formula	functional	remark	ΔEel for the reaction [eV]	ΔrG at 200 °C, pi = 1 bar for every gas [eV]	ΔrG at 300 °C, pi = 1 bar for every gas [eV]	ΔrG at 400 °C, pi = 1 bar for every gas [eV]
reaction 2 MoOCl3(g) + 2 SiH4(g) → Mo(s) + MoO2Cl2(g) + 2 SiCl2(g) + 4 H2(g)	optB88-vdW//rev-vdW-DF2	this method missed its lab check, putting depositions too far uphill	0.17	-1.55	-1.86	-2.19
reaction RhCl(PF3)2(g) + 2 O3(g) → Rh(s) + 2 POF3(g) + 1/2 Cl2(g) + 2 O2(g)	optB88-vdW//rev-vdW-DF2	this method missed its lab check, putting depositions too far uphill	-7.48	-8.28	-8.44	-8.60
the reaction Ru(EtCp)2(g) + 14 HCOOH(g) → Ru(s) + 28 CO(g) + 23 H2(g)	r2SCAN+rVV10//rev-vdW-DF2	this method missed its lab check, putting depositions too far uphill	38.58	8.63	3.64	-1.38
reaction 3 IrCl(CO)3(g) + 13/2 SiH3N(CH3)2(g) → Ir3Si5(s) + 13/2 CH3NCH2(g) + 3/2 SiCl2(g) + 9 CO(g) + 13 H2(g)	optB88-vdW//rev-vdW-DF2	this method missed its lab check, putting depositions too far uphill	9.94	-4.42	-6.98	-9.56